DFT results

an O vacancy with added NH near the interface of nitrided SiO2 on the polar faces of 4H-SiC, 0.9 Å into the amorphous SiO2 from interface 1, the Si face, (0001), of 4H-SiC against nitrided SiO2 by HSE (remark: one site in one model; the passivant doesn't stay bonded at the defect; includes a wider rearrangement of the stack; not checked against measurements) → passivation reaction energy (negative if exothermic) exchanging atoms with N2 molecules and H2 molecules (Fermi level at mid-gap of 4H-SiC) -2.99 eV, passivation reaction energy (negative if exothermic) from NH3, releasing H2 (Fermi level at mid-gap of 4H-SiC) -1.88 eV
Si_3≡Si• + NH₂ near the Si₂N₂O/Si(001) interface, 1.0 Å into the Si from interface 2 by r²SCAN (remark: one site in one model; the site was built around H, so may be tight; a lower structure may be missing; the passivant also bonds to other atoms; its depth differs with its charge; not checked against measurements) → passivation reaction energy (negative if exothermic) exchanging atoms with N2 molecules and H2 molecules (Fermi level at mid-gap of Si) -1.59 eV, passivation reaction energy (negative if exothermic) from NH3, releasing 1/2 H2 (Fermi level at mid-gap of Si) -0.60 eV